pristine Cu(111), surface Cu atom (bonded to 9 Cu, and to F of the adsorbate; 0.1 Å above the adsorbate-free surface's top heavy atom; one of 2 alike) beside intact adsorbed HfF4, at a coverage of 1.14/nm² by r2SCAN ΔSCF on r2SCAN+rVV10 geometries (remark: its lab check passed, but had no case like this) -> Cu 2p3/2 binding energy (referenced to the Fermi level, calibrated to one measured line) 932.38 eV, ΔEB(Cu 2p3/2) relative to the substrate line -0.42 eV, Cu 2p3/2 CLS in the initial-state approximation, relative to the substrate peak -0.42 eV, relaxation contribution to the Cu 2p3/2 chemical shift with respect to the substrate peak 0.00 eV